DFT (r2SCAN) gives Al2AuMo in P4/mmm a bare intraband plasma frequency ħω_p of 4.41 eV, a lowest principal unscreened plasma frequency of 4.33 eV, a position of the lowest plasmon resonance of 18.95 eV, an α_s (opaque sample) of 52 %, a daylight transmittance of a 10 nm film of 27 % and a width of the hyperbolic region of 0.00 eV. DFT (r2SCAN) gives Ca5Pt2Au in I4/mcm a bare intraband plasma frequency ħω_p of 2.85 eV, a lowest principal unscreened plasma frequency of 2.73 eV, a position of the lowest plasmon resonance of 10.26 eV, a plasmonic FOM (−Re ε/Im ε) at 633 nm of 0.48, an α_s (opaque sample) of 42 % and a daylight transmittance of a 10 nm film of 38 %. DFT (r2SCAN) predicts that YNiZn2 in Cmcm has a bare intraband plasma frequency ħω_p of 4.40 eV, a lowest principal unscreened plasma frequency of 3.43 eV, a position of the lowest plasmon resonance of 13.70 eV, an α_s (opaque sample) of 38 %, a daylight transmittance of a 10 nm film of 22 % and a width of the hyperbolic region of 0.00 eV. DFT (r2SCAN) gives La2IrB10 in Pbam a bare intraband plasma frequency ħω_p of 3.18 eV, a lowest principal unscreened plasma frequency of 2.79 eV, a position of the lowest plasmon resonance of 16.99 eV, an α_s (opaque sample) of 60 %, a daylight transmittance of a 10 nm film of 39 % and a width of the hyperbolic region of 0.00 eV.